Simulation summary

We ran r2SCAN+rVV10 on La8Sb3As3 in C2 and found that its electrons per atom (filled shells, La 5d) is 2.2, its electrons per atom (filled shells, La 4f) is 0.2, its band centre from the Fermi level (filled shells, La 4f) is -1.78 eV, its electrons per atom (filled shells, Sb 5s) is 1.5, its band centre from the Fermi level (filled shells, Sb 5s) is -9.30 eV and its electrons per atom (filled shells, Sb 5p) is 3.6. We ran DFT (r2SCAN) on CaHfO3 (calcium hafnium oxide) in R-3 and found that its electron mass (in the ab plane) is 0.64 m_e and its electron mass (along c) is 0.68 m_e. We ran r2SCAN + SOC on Y2BaGe3O10 in P2_1/m and found that its valence spin splitting is 0.00 meV, its valence spin splitting coefficient α is 0.00 eV Å, its conduction spin splitting is 0.00 meV and its conduction spin splitting coefficient α is 0.00 eV Å. We ran r2SCAN+rVV10 on ZrS2 (zirconium disulphide) in R-3m and found that its field gradient Vzz (Zr) is -0.47 ×10²¹ V/m², its field gradient's asymmetry (Zr) is 0.00, its quadrupole coupling size (Zr) is 1.98 MHz and its highest NQR line (Zr) is 0.595 MHz. We ran DFT (r2SCAN) on ScBa2HO3 in I4mm and found that its mean electron effective mass is 0.71 m_e. When Ba5Zn4Ga in P4/mmm is calculated with DFT (r2SCAN), the field gradient Vzz (Ga) is -2.69 ×10²¹ V/m², the field gradient's asymmetry (Ga) is 0.00, the quadrupole coupling size (Ga) is 11.1 MHz and the highest NQR line (Ga) is 5.57 MHz. We ran DFT (r2SCAN) on Pd9CaBa2 in R-3m and found that its bulk modulus is 98 GPa. When Ti2TaNb8 in C2/m is calculated with DFT (r2SCAN), the bulk modulus is 161 GPa.